DFT results

crystal, space group, functional, m_e* [mₑ]
BiGaHfPt2Zr, "I-4, tetragonal", r²SCAN+D3(BJ)-ATM, 0.77